Calculated properties

[binary-encounter-Bethe (BEB) theory on Hartree-Fock orbitals with an ωB97M-V threshold] gaseous W(CO)2(NH3), name: amminedicarbonyltungsten (remark: not checked against measurements; Hartree-Fock's electronic state may differ from DFT's): total electron-impact ionization cross section at 50 eV = 14.5 Å², total electron-impact ionization cross section at 70 eV = 15.3 Å², total electron-impact ionization cross section at 100 eV = 14.9 Å², total electron-impact ionization cross section at 200 eV = 12.1 Å², total electron-impact ionization cross section at 500 eV = 7.23 Å², total electron-impact ionization cross section at 1000 eV = 4.42 Å²
[r2SCAN meta-GGA] wurtzite GaN alloyed with Sc at 33.3% of the cation sites, (0001) film with εxx = εyy = +1% in the film plane, one Ga32Sc16N48 SQS supercell, all dipoles reversed together via the layered hexagonal structure: spontaneous polarization (half the charge switched along c) = 111.5 μC/cm²
[a collision-limit estimate on ωB97M-V//PBE0-D3(BJ) with Lindemann falloff] the gas-phase reaction Al(EtCp) → Al + EtCp (remark: not checked against measurements): log10 of an upper bound on the rate constant in s⁻¹ (300 °C, in 100 Pa of N2) = -18.3
[HSE06-D3(BJ)//r²SCAN+rVV10] OH/NH-covered β-Si3N4(0001), with 6.0 OH nm⁻² and 6.0 NH nm⁻², reaction BuSH → SBu* + H* (by S-H scission, opening one of the surface's Si-N bonds; BuSH = butanethiol), 1.50 nm² surface unit cell (remark: r2SCAN+rVV10 missed its lab check on barriers; a higher saddle may lie on the way; a lower path may exist; the slab has a lower form): activation barrier (from the adsorbed state) = 2.47 eV, transition-state energy (relative to the separated reactants) = 1.82 eV
[r2SCAN meta-GGA] indium gallium oxide (amorphous, 1 In per 5 Ga), O atom (bonded to 3 Ga at 1.86 to 2.10 Å), melt-quench model no. 2, without defects (remark: such values missed their lab check; a learned potential made the glass): quadrupole coupling C_Q of ¹⁷O = 5.35 MHz, field-gradient asymmetry η = 0.69
[ωB97X-D3(BJ)] gaseous Mo(CO)5(PH3)⁻, doublet, anion of: pentacarbonyl(phosphine)molybdenum (remark: the ion is at best metastable): Hirshfeld charge on the Mo atom = 0.13 e, least positive Hirshfeld charge on one carbonyl ligand = -0.23 e, most positive Hirshfeld charge on one carbonyl ligand = -0.20 e, Hirshfeld charge on the phosphine ligand = -0.01 e, Hirshfeld spin population on the Mo atom = 0.03, lowest Hirshfeld spin population on one carbonyl ligand = -0.01
[LAK on r²SCAN+rVV10 geometries] Ta-doped 2H-MoSe2 (P63/mmc) with 4.17% of Mo sites substituted (6.7×10²⁰ cm⁻³), non-SOC calculation, bulk layered phase, ordered array of charge-neutral dopants, undoped lattice constants from r2SCAN+rVV10 (remark: the same calculation in HSE06 missed its lab check; the sampled k-points may miss some valleys): optical effective mass (undoped host with as many holes in jellium) = 0.993 m_e, unscreened plasma energy (undoped host with as many holes in jellium) = 0.967 eV
[DFT-LDA] Zn-Si co-doped wurtzite GaN with 16.7% Zn and 16.7% Si on the cation sites, (0001)-oriented film at 0% biaxial strain, single Ga32Zn8Si8N48 special quasirandom structure, monodomain (remark: not checked against measurements): piezoelectric constant e33 = 0.79 C/m², piezoelectric constant e31 = -0.45 C/m², piezoelectric constant e15 = -0.31 C/m², piezoelectric constant e31,f of a clamped film = -0.66 C/m²
[RPBE on r²SCAN geometries] HfN (space group Fm-3m), W migration by the vacancy mechanism, on Hf's site, paired with a vacancy of Hf, rich limits set by the pure elements or spontaneous vacancies, ignoring other compounds (remark: the same calculation in r2SCAN missed its lab check; diffusion in real samples may be far faster): activation energy of diffusion with equilibrium vacancies (Hf-rich) = 4.56 eV, activation energy of diffusion with equilibrium vacancies (N-rich) = 3.80 eV
[ωB97M-V//ωB97X-D3(BJ)] gaseous MoCl4(NCMe)2⁻, anion of: bis(acetonitrile)tetrachloromolybdenum: ground-state spin multiplicity = 4
[DFT-LDA] polar orthorhombic (space group No. 29) HfO2 with Y on 6.25% of cation sites, compensating V_O on 1.56% and uncompensated V_O on 1.56% of O sites, no applied stress, one SQS realization with cell contents Hf30Y2O62 (remark: not checked against measurements): mean static permittivity (at fixed strain) = 21.4, mean optical permittivity = 5.33, static permittivity along the long axis a (at fixed strain) = 19.0, static permittivity along b (at fixed strain) = 23.3, static permittivity along the polar axis c (at fixed strain) = 22.1
[r²SCAN with semicore states] amorphous multicomponent oxide with In, Ga and Zn cations in a mole ratio of 10:1:1, In atom (bonded to 6 O at 2.15 to 2.26 Å), melt-quench model no. 1, without defects (remark: such values missed their lab check, which had only other elements; a learned potential made the glass; the sign means little, as η is near 1): quadrupole coupling C_Q of ¹¹⁵In = -138 MHz